Simulation summary

dimerized Si(100)-(2×1) with one terminal Si-H bond per dimer atom, etch step (*Si)2(*SiH)Si(CH3) + HF(g) → (*Si)2SiF(CH3) + *SiH2 (HF breaking the Si-Si dimer bond), in-plane cell area of 1.18 nm² by RPBE//r2SCAN+rVV10 (remark: r2SCAN+rVV10 missed its lab check on barriers) -> activation barrier (from the adsorbed state) 1.72 eV, transition-state energy (relative to the separated reactants) 1.72 eV, reverse barrier 2.29 eV
amorphous SiO<sub>2</sub> surface with an OH density of 4.1 nm⁻², reaction MoCl5 → MoCl4* + Cl*, supercell area of 1.45 nm² by optB88-vdW//r2SCAN+rVV10 (remark: r2SCAN+rVV10 missed its lab check on barriers; one patch of a glass that a learned potential made; the slab has a lower form) -> activation barrier (from the adsorbed state) 2.97 eV, transition-state energy (relative to the separated reactants) 1.79 eV